Simulation summary

crystal, case, theory, remark, result
clean (110) surface of molybdenum, "reaction MoO2Cl2 → MoOCl2* + O* at a full inhibitor layer of butanal (bound by butanal → C4H7O* + ½ H2; 5.9 per nm²), slab cell with a surface area of 1.54 nm²", r2SCAN+rVV10, not checked against measurements, "reaction energy before product desorption, relative to the separated reactants -2.12 eV"
clean (110) surface of tungsten, "reaction C6H9* + H2 → hexyne + H* at a full inhibitor layer of 3-hexyne (bound by hexyne → C6H9* + ½ H2; 3.4 per nm²), slab cell with a surface area of 1.48 nm²", RPBE//r2SCAN+rVV10, r2SCAN+rVV10 missed its lab check on layers' densities and losses, "reaction energy before product desorption, relative to the separated reactants -0.82 eV; overall reaction energy, separated reactants to separated products 0.37 eV; energy required to desorb the gaseous product 1.20 eV"
clean (0001) surface of ruthenium, "reaction AlEt3 → AlEt2* + Et* (AlEt3 = triethylaluminium) at a full inhibitor layer of aniline (bound by aniline → C6H6N* + ½ H2; 1.9 per nm²), slab cell with a surface area of 1.57 nm²", optB88-vdW//r2SCAN+rVV10, not checked against measurements, "reaction energy before product desorption, relative to the separated reactants -2.07 eV"
"NiSi(010) surface step SiF₃I(ad) → SiF₃(ad) + I(ad) (Ni/Si-terminated, cell edges b < a < c)", -, RPBE//rev-vdW-DF2, not checked against measurements, energy of reaction with all species adsorbed separately -1.02 eV
Mo(NH₃)Cl* decomposition to Mo(NH₂)Cl* + H* over Mo/N-terminated β-Mo₂N(001), -, r2SCAN+rVV10//rev-vdW-DF2, this method puts whole depositions too far uphill; the program warned about an electronic state, energy of reaction with all species adsorbed separately -1.01 eV
clean Si(001)-2×1 at an in-plane strain of +3.0%, "reaction Al (adatom) + Si (top layer) → Al (top layer) + Si (adatom) (an adatom's exchange into the top layer), lateral cell area of 2.51 nm²", HSE06-D3(BJ)//r2SCAN+rVV10, not checked against measurements; a bare dimer is flat rather than buckled in some state; its electronic state is in doubt; on this stretched face a flat dimer may be lower, reaction energy ΔE 0.04 eV
surface reaction CF₄_ads → CF₃_ads + F_ads on single-crystal Cu(111), -, rev-vdW-DF2, not checked against measurements, energy of reaction with all species adsorbed separately 0.23 eV
vitreous Ta₂O₅, "reaction Ta-O + NH3 → Ta-NH2 + H-O of one molecule with one Ta-O bond, single 2.04 Å bond picked for low TS energy, attacked Ta 6-fold coordinated by O, leaving O 2-fold coordinated by Ta, bond angle at that O 159°", rev-vdW-DF2 on r2SCAN+rVV10 geometries, the same calculation in r2SCAN+rVV10 missed its lab check on reaction energies; a learned potential made the glass; other bonds change too; the search is unsure in glasses with a metal; the attacked bond doesn't fully break; includes a lasting rearrangement of the glass, E(product) − E(empty glass) − E(free molecule) -0.04 eV
SiClI₃(ads) → SiClI₂(ads) + I(ads) on CoSi(100) with mixed Co/Si termination, -, rev-vdW-DF2, not checked against measurements; an adsorbate has partly split, energy of reaction with all species adsorbed separately -0.57 eV
"4H-polytype SiC, (0001) surface with bilayer steps, remaining dangling bonds terminated by H", "reaction F* + H* → HF(g) (recombinative desorption) at two neighbouring atoms of a step's edge (C-F and C-H), lateral cell area of 2.62 nm²", RPBE//r2SCAN+rVV10, not checked against measurements; its electronic state is in doubt; other bonds change too; the surface rearranged as it relaxed, reaction energy with products still adsorbed 2.22 eV; energy of desorption of the gaseous product 0.02 eV
vitreous Si₃N₄, "reaction Si-N + H2S → Si-SH + H-N of one molecule with one Si-N bond, one 1.65 Å bond screened for low saddle-point and product energies, nearest neighbours 4 N for the attacked Si and 3 Si for the leaving N, whose remaining bonds lie 118° and 132° from this one", PBE0-D3(BJ) on r2SCAN+rVV10 geometries, the same calculation in r2SCAN+rVV10 missed its lab check on reaction energies; a learned potential made the glass; the molecule splits at another bond first; the attacked bond doesn't fully break, E(product) − E(empty glass) − E(free molecule) -0.11 eV
decomposition of adsorbed Ir(CH₂CHCH₂)(CO) to adsorbed Ir(CO) and adsorbed CH₂CHCH₂ on the Ir(111) surface, -, RPBE//rev-vdW-DF2, this method puts whole depositions too far uphill, energy of reaction with all species adsorbed separately 0.48 eV
OH-terminated amorphous HfO₂ (6.7 OH nm⁻²), "reaction O-H* + Hf(MeCp)2Me(OMe) → O-Hf(MeCp)2(OMe)* + CH4 (Hf(MeCp)2Me(OMe) = methoxo(methyl)bis(methylcyclopentadienyl)hafnium) at a full inhibitor layer of aniline (bound by aniline + OH* → C6H6N* + H2O; 4.2 per nm²), less one molecule per cell,, slab cell with a surface area of 1.19 nm²", optB88-vdW//r2SCAN+rVV10, "not checked against measurements; a surface atom is drawn up, over an unknown barrier; one patch of a glass that a learned potential made", "reaction energy before product desorption, relative to the separated reactants -1.00 eV; overall reaction energy, separated reactants to separated products -1.04 eV"
OH-terminated amorphous SiO₂ (4.1 OH nm⁻²), "reaction O-H* + Ru(dmpd)2 → O-Ru(dmpd)* + Hdmpd (Ru(dmpd)2 = bis(2,4-dimethylpentadienyl)ruthenium) at a full inhibitor layer of acetic acid (bound by AcOH + OH* → C2H3O2* + H2O; 3.4 per nm²), less one molecule per cell,, slab cell with a surface area of 1.45 nm²", ωB97M-V//r2SCAN+rVV10, not checked against measurements; one patch of a glass that a learned potential made; the separated products may be too high; the slab has a lower form, "overall reaction energy, separated reactants to separated products 0.60 eV"
surface reaction RhO₂_ads → RhO_ads + O_ads on single-crystal Rh(111), -, RPBE//rev-vdW-DF2, this method puts whole depositions too far uphill, energy of reaction with all species adsorbed separately 0.07 eV
the reaction SiH2CH3* → SiHCH3* + H* on Si-terminated CoSi2(111), -, RPBE//rev-vdW-DF2, not checked against measurements, energy of reaction with all species adsorbed separately -0.39 eV
the reaction HCN* → CH* + N* on Al-terminated θ-CuAl2(001), -, r2SCAN+rVV10//rev-vdW-DF2, not checked against measurements; the surface itself rearranges, energy of reaction with all species adsorbed separately -1.69 eV
the reaction CH3CH2CH2* → CH3CHCH2* + H* on Si-terminated TaSi2(10-12), -, r2SCAN+rVV10//rev-vdW-DF2, not checked against measurements, energy of reaction with all species adsorbed separately 0.23 eV
CHNH(ads) → CH(ads) + NH(ads) on mixed-terminated (Al/Sc) Al₃Sc(111), -, RPBE//rev-vdW-DF2, not checked against measurements, energy of reaction with all species adsorbed separately -0.63 eV
*RuCl(CO)₃ → *Ru(CO)₃ + *Cl on RuAl(100) (Al-terminated), -, RPBE//rev-vdW-DF2, this method puts whole depositions too far uphill, energy of reaction with all species adsorbed separately -1.81 eV
dissociation of adsorbed Nb(N(CH₃)₂)3 into adsorbed Nb(N(CH₃)₂)2 and N(CH₃)₂ on Si-terminated NbSi₂(101̄2), -, optB88-vdW//rev-vdW-DF2, this method puts whole depositions too far uphill, energy of reaction with all species adsorbed separately -0.39 eV
amorphous MoO3 with 4.1 OH per nm² (a model of molybdenum's native oxide), "reaction O-H* + Hf(NMe2)4 → O-Hf(NMe2)3* + HNMe2 (Hf(NMe2)4 = tetrakis(dimethylamido)hafnium) at a full inhibitor layer of ethanol (bound by EtOH + OH* → C2H5O* + H2O; 3.4 per nm²), 1.46 nm² cell", r2SCAN+rVV10, "not checked against measurements; may be too low, as electrons probably enter the slab's coarsely sampled conduction band; one patch of a glass that a learned potential made", "overall reaction energy, separated reactants to separated products -1.56 eV"
the reaction AlHF2* → AlF2* + H* on Al/Co-terminated CoAl(110), -, r2SCAN+rVV10//rev-vdW-DF2, this method puts whole depositions too far uphill; the slab's lower magnetic state isn't used, energy of reaction with all species adsorbed separately 0.02 eV
Si(100)-2×1 with the dangling bond of every dimer atom saturated by one H, "etch step (*Si)2(*SiH)SiBr + HCl(g) → (*Si)2SiBrCl + *SiH2 (HCl breaking the Si-Si dimer bond), 1.18 nm² slab model", RPBE//r2SCAN+rVV10, not checked against measurements, reaction energy from separated reactants to product 0.18 eV